DFT results

LDA predicts that ordered Zr0.75Ti0.25CoSi (space group I4mm) (remark: doubtful: it includes the strain energy of another functional's geometry) has an enthalpy of mixing ΔH_mix from the P4/nmm end members ZrCoSi and TiCoSi of 16.59 meV atom⁻¹.